Calculated properties

r²SCAN ΔSCF on r²SCAN+rVV10 geometries run on fluorinated (001) surface of monoclinic HfO2 with a bridging F coverage of 7.6 nm⁻², C atom (bonded to O and 2 C, and to O of the surface) of intact adsorbed hexafluoroacetylacetone (enol), surface concentration Γ = 0.95 nm⁻² (remark: its lab check passed, but had no case like this; one of several forms of this termination; the surface is metastable, as it has a lower form; at best metastable, as a reacted form is lower) finished: core-level C 1s binding energy (from the vacuum level of the adsorbate-free surface, calibrated to one measured line) = 294.73 eV
HSE06 ΔSCF on r²SCAN+rVV10 geometries run on amorphous Si3N4 terminated with 4.3 F and 4.3 NH per nm², C atom (bonded to 3 H and N; one of 8 alike) of intact adsorbed Hf(NMe2)4, surface concentration Γ = 0.86 nm⁻² (remark: its lab check passed, but had no case like this; one small patch, and a learned potential made the glass; the surface is metastable, as it has a lower form) finished: core-level C 1s binding energy (from the vacuum level of the adsorbate-free surface, calibrated to one measured line) = 290.82 eV